yttrium oxide (space group P21/m, monoclinic)
functional: r2SCAN meta-GGA
effective electron mass in the b direction: 0.98 m0
effective mass of electrons at an angle of 3° to the crystallographic a axis: 1.1 m0
electron effective mass in a direction tilted 3 degrees from the perpendicular to the ab plane: 7.5 m0

LaAgGa3 (space group I-4m2)
functional: r2SCAN meta-GGA
imaginary part of the interband dielectric function at 3 eV: 16
imaginary part of the interband dielectric function at 5 eV: 7.1